r2SCAN+rVV10 gives a neutral interstitial helium atom in monoclinic tellurium(IV) bromide [C2/c] (30-atom simulation cell, Te-rich chemical potentials) (remark: doubtful: it includes the strain energy of another functional's geometry) a formation energy of 0.24 eV.

r²SCAN predicts that a neutral interstitial oxygen atom in tetragonal Sc₂S [P4/nmm] (24-atom simulation cell, S-rich chemical potentials) has a formation energy of -5.74 eV.

PBEsol predicts that a neutral yttrium-on-aluminum antisite defect (5-fold site) in orthorhombic Y₂PdAuAl₄ [Amm2] (vs. pure elements, 32 atoms/cell) has a formation energy of 1.64 eV.

HSE06 predicts that a neutral cadmium vacancy (site 3 of 3) in triclinic Cd₃HgZnS₅ [P1] (vs. pure elements, 30 atoms/cell) (remark: doubtful: it includes the strain energy of another functional's geometry) has a formation energy of 5.17 eV.

PBEsol gives a neutral lanthanum vacancy in tetragonal LaNi₂O₄ [I4₁/a] (vs. pure elements, 28 atoms/cell) a formation energy of 9.90 eV.

PET-OMat-S (machine-learned potential) predicts that a neutral gallium vacancy (site 2 of 3) in tetragonal MgY₄Ga₃ [P4/mmm] (vs. pure elements, 32 atoms/cell) has a formation energy of 2.16 eV.

r²SCAN gives a neutral copper vacancy in cubic ZrRh₂Cu [Fm-3m] (vs. pure elements, 32 atoms/cell) a formation energy of 1.46 eV.

PBEsol gives a neutral hafnium vacancy in hexagonal Sc₃Hf₃MnBi₂ [P-62m] (vs. pure elements, 27 atoms/cell) a formation energy of 2.00 eV.

AM05 gives a neutral antimony-on-zirconium antisite defect (8-fold site) in hexagonal Zr₅Sb₃ [P6₃/mcm] (48-atom simulation cell, Sb-rich chemical potentials) (remark: doubtful: it includes the strain energy of another functional's geometry) a formation energy of 0.96 eV.

PET-OMAD-S (machine-learned potential) predicts that a neutral lanthanum self-interstitial in tetragonal La₂AgBi [P4/mmm] (vs. pure elements, 32 atoms/cell) has a formation energy of 1.52 eV.

r2SCAN+rVV10 gives a neutral zinc-on-lanthanum antisite defect in tetragonal La₂MnZnN [P4/mmm] (vs. pure elements, 30 atoms/cell) (remark: doubtful: it includes the strain energy of another functional's geometry) a formation energy of 2.76 eV.

r²SCAN predicts that a neutral germanium vacancy (site 1 of 2) in monoclinic LaYFe₂CGe₂ [Cm] (vs. pure elements, 28 atoms/cell) (remark: doubtful) has a formation energy of 1.17 eV.

HSE06 predicts that a neutral copper-on-nickel antisite defect (6-fold site) in rhombohedral CuCo₃Ni₂S₈ [R3m] (vs. pure elements, 28 atoms/cell) (remark: doubtful: it includes the strain energy of another functional's geometry) has a formation energy of 1.72 eV.

HSE06 gives a neutral interstitial hydrogen atom in monoclinic Hf₂NiSi₂ [C2/m] (vs. pure elements, 30 atoms/cell) (remark: doubtful: it includes the strain energy of another functional's geometry) a formation energy of -0.32 eV.

PET-OMat-S (machine-learned potential) predicts that a neutral zirconium vacancy in tetragonal Y₃ZrRh₄ [P4/mmm] (vs. pure elements, 32 atoms/cell) has a formation energy of 3.07 eV.

LDA gives a neutral Ga-on-Mg antisite (next to 4 Ga and 8 Mg) in Mg6GaSn [P4/mmm] (32-atom cell, from the pure elements) a formation energy of -0.16 eV.

LDA gives a neutral K-on-Tl antisite in K2TlCl3 [Immm] (30-atom cell, from the pure elements) (remark: doubtful: it includes the strain energy of another functional's geometry) a formation energy of -2.17 eV.

rVV10 gives a neutral S vacancy (site 5 of 10) in Nb4MoS10 [R3m] (45-atom cell, from the pure elements) a formation energy of 2.47 eV.

PET-OMat-S (machine-learned potential) predicts that a neutral arsenic vacancy (next to 2 Al and 2 In) in monoclinic InAl₃As₃Sb [C2] (vs. pure elements, 48 atoms/cell) has a formation energy of 2.68 eV.

PBEsol gives a neutral nitrogen self-interstitial in hexagonal Hf₄ZnN₂S [P-6m2] (vs. pure elements, 32 atoms/cell) a formation energy of -0.85 eV.

PET-OMat-S (machine-learned potential) gives a neutral magnesium vacancy (site 4 of 4) in trigonal Mg₇In₄Sn [P-3m1] (vs. pure elements, 48 atoms/cell) a formation energy of 0.69 eV.

PBEsol predicts that a neutral scandium vacancy in orthorhombic ScAuO₃ [Cmmm] (vs. pure elements, 30 atoms/cell) has a formation energy of 12.18 eV.

r²SCAN predicts that a neutral Rh-on-Sc antisite (8-fold site) in Sc3Rh4Cu [R-3m] (32-atom cell, from the pure elements) has a formation energy of 3.32 eV.

PBEsol gives a neutral rhodium vacancy (11-fold site) in hexagonal ZrRh₃Ge₂ [P6₃/mmc] (vs. pure elements, 36 atoms/cell) a formation energy of 2.25 eV.

LAK predicts that a neutral platinum vacancy in rhombohedral Mg₄Rh₂PtAu [R-3m] (vs. pure elements, 32 atoms/cell) (remark: doubtful: it includes the strain energy of another functional's geometry) has a formation energy of 2.37 eV.

HSE06 predicts that a neutral sulfur-on-tin antisite defect in triclinic PbSnSTe [P-1] (vs. pure elements, 32 atoms/cell) (remark: doubtful: it includes the strain energy of another functional's geometry) has a formation energy of 1.55 eV.

PBEsol predicts that a neutral mercury vacancy (site 3 of 3) in triclinic Cd₄Hg₃Te₇ [P1] (vs. pure elements, 28 atoms/cell) has a formation energy of 1.74 eV.

r2SCAN+D3(BJ) predicts that a neutral antimony vacancy (site 1 of 4) in monoclinic Sb₈Se₃ [C2/m] (44-atom simulation cell, Se-rich chemical potentials) has a formation energy of 1.17 eV.

optB88-vdW gives a neutral Ga vacancy (site 1 of 3) in Ga3Al5P8 [R3m] (48-atom cell, from the pure elements) (remark: doubtful: it includes the strain energy of another functional's geometry) a formation energy of 4.27 eV.

HSE06 gives a neutral palladium vacancy (site 3 of 3) in triclinic Pt₄Pd₅In₄ [P-1] (vs. pure elements, 26 atoms/cell) (remark: doubtful: it includes the strain energy of another functional's geometry) a formation energy of 1.35 eV.

OFR2 predicts that a neutral interstitial helium atom in trigonal RbGeO₆I [P312] (vs. pure elements, 27 atoms/cell) (remark: doubtful: it includes the strain energy of another functional's geometry) has a formation energy of 0.07 eV.

PET-OMat-S (machine-learned potential) predicts that a neutral chromium-on-niobium antisite defect in rhombohedral Nb₂Cr₃Si [R-3m] (vs. pure elements, 24 atoms/cell) has a formation energy of 1.22 eV.